First-principles data

At the r²SCAN level, the dilute limit of Al doping in ordered W$_{0.875}$Mo$_{0.125}$ (space group #229) (remark: it replaces W) shows a solution energy E$_{sol}$ at solute saturation of 0.81 eV, a solute-induced volume change of -1.5 Å³ per solute atom and a binding energy E$_{b}$ of the most strongly bound adjacent solute–vacancy pair of 0.10 eV.
According to r²SCAN, Nb$_{5}$Si$_{3}$ (101) (space group #140) (Nb termination above Si) has a workfunction of 3.91 eV.
According to r²SCAN on a learned potential's paths, S$_{i}$ diffusion in ordered ZnSe$_{0.75}$S$_{0.25}$ (space group #215) (path: the easiest that leads in all three directions) has a migration barrier E$_{m}$ for 3D percolation of 0.50 eV.
According to r²SCAN+rVV10 with HSE06 band edges, ScBiS$_{3}$ (space group #11) (remark: only lower bounds) has a p-type limit of E$_{F}$ − E$_{V}$ of 0.37 eV and a depth of the n-type pinning level below E$_{C}$ of 0.18 eV.
At the r²SCAN+rVV10 level, rock-salt LaS (111) (space group #225) (S termination above La and, on the other side, La termination above S) shows an average surface energy of the two slab faces of 1.53 J/m² and a mean direction-averaged surface stress (tensile positive) of -0.3 N/m.
At the r²SCAN+rVV10 with HSE06 band edges level, V$_{Se}$ in SrRa$_{2}$Se$_{3}$ (space group #164) (2d position, fractional coordinates 1/3, 2/3, 0.85) (remark: further charges may be stable) shows a ZPL (h⁺ capture at q = +1) of 1.55 eV, a relaxation energy for hole capture in charge state +1 of 0.59 eV, an average phonon energy for hole capture in charge state +1 of 15 meV, a lower-bound estimate of the Huang–Rhys parameter S for hole trapping in charge state +1 of 40.3, a classical barrier for nonradiative hole capture in charge state +1 of 0.39 eV and an emission peak energy for radiative hole capture in charge state +1 of 0.96 eV.
According to r²SCAN, B2 W$_{0.5}$Mo$_{0.5}$ has a minimum W–Mo interatomic distance of 2.74 Å.
According to r²SCAN, neutral v$_{V}$ in L12 Pt$_{3}$V (V-rich) has a formation energy without structural relaxation of 2.10 eV and a change in total magnetic moment of -3.4 Bohr magnetons.
According to HSE, a chemically disordered alloy of BaSn$_{0.5}$Zr$_{0.5}$(PO$_{4}$)$_{2}$ (space group #12) has a calculated E$_{g}$ (with SOC) of 6.17 eV, a calculated E$_{g}$^dir of 6.34 eV and a calculated bandgap bowing coefficient b of -0.45 eV.
At the r²SCAN+rVV10 with HSE06 band edges level, Gd$_{Cd}$ in CdYCsSe$_{3}$ (space group #63) shows a number of unpaired electrons outside 4f shells in charge state +1 of 0.00, a number of unpaired electrons outside 4f shells in charge state 0 of 1 and a number of unpaired electrons outside 4f shells in charge state -1 of 0.00.
According to r²SCAN, LaSiO$_{3}$F (10-12) (space group #190) (F termination above SiO$_{2}$, from the bulk band edges) has an E$_{vac}$ − E$_{VBM}$ of 7.30 eV.
According to r²SCAN on a learned potential's paths, nitrogen vacancy diffusion in WC-type MoN (path: the easiest) has a migration energy of 1.67 eV.
At the r²SCAN with HSE06 band edges level, O$_{i}$ in Nb$_{2}$Ba$_{4}$O$_{9}$ (space group #176) (in the growth regime where the defect forms most readily) (remark: further charges may be stable) shows a formation energy (E$_{F}$ = E$_{g}$/2) of 0.37 eV.
According to r²SCAN+rVV10 with HSE06 band edges, Ba3Sr3Sb2N2 (space group P63/mmc) has a p-type limit of E$_{F}$ − E$_{V}$ of 0.10 eV and a depth of the n-type pinning level below E$_{C}$ of -0.44 eV.
According to r²SCAN, a random alloy of YMgZn0.476Al0.524 (space group P-62m) has an average nearest-neighbor distance d(Y–Zn) of 3.12 Å, an average nearest-neighbor distance d(Y–Al) of 3.14 Å, an average nearest-neighbor distance d(Mg–Zn) of 2.83 Å and an average nearest-neighbor distance d(Mg–Al) of 2.87 Å.
At the r²SCAN+rVV10 level, the (10-17) surface of Ba8Pt3P (space group R-3m) (ending in 2 Ba over 2 Ba) shows a workfunction of 2.58 eV.
At the r²SCAN with HSE06 band edges level, Li$_{i}$ in SbP$_{5}$O$_{14}$ (space group #62) (in the growth regime where the defect forms most readily) (remark: further charges may be stable) shows a formation energy (E$_{F}$ = E$_{g}$/2) of 0.43 eV.
At the r²SCAN+rVV10 level, HoNaSe$_{2}$ (10-14) (space group #166) (HoNaSe2 termination above HoNaSe2) shows a surface relaxation Δz of the outer Se atoms (relative to the slab center, outward positive) of 0.05 Å, a surface relaxation Δz of the outer Na atoms (relative to the slab center, outward positive) of 0.02 Å and a surface relaxation Δz of the outer Ho atoms (relative to the slab center, outward positive) of -0.20 Å.
At the HSE level, the Cl$_{O}$–N$_{O}$ pair in cuprite Cu$_{2}$O (remark: Cl_O–N_O can rearrange into a lower defect) shows a complex binding energy (E$_{F}$ at the VBM, energy released on pairing) of 0.50 eV, a complex binding energy (E$_{F}$ at midgap, energy released on pairing) of 1.05 eV and a complex binding energy (neutral defects, energy released on pairing) of 1.82 eV.
According to r²SCAN, the (100) surface of Ni5Pt2 (space group C2/m) (ending in half a plane of Ni over Ni and Ni) has a mean in-plane tensile surface stress of 1.4 N/m.
At the r²SCAN level, the (110) surface of NbCoIrZn (space group F-43m) (ending in NbCoIrZn over NbCoIrZn) shows a workfunction of 4.62 eV.
According to r²SCAN, Ga$_{2}$La$_{4}$O$_{9}$ (space group #14) has an energy above the convex hull of 0.0 meV atom⁻¹, a cohesive energy E$_{c}$ of 6.35 eV/atom and a D$_{calc}$ of 5.68 g/cm^3.
According to HSE, Ti$_{2}$CrO$_{5}$ (010) (space group #2) (O termination above O and 2 Ti, from the bulk band edges) has a conduction band minimum below the vacuum level of 3.57 eV.
At the r²SCAN level, GaCr$_{3}$ (111) (space group #223) (a half-occupied layer of Ga termination above 3 Cr) shows a surface relaxation Δz of the outer Ga atoms (relative to the slab center, outward positive) of -0.13 Å.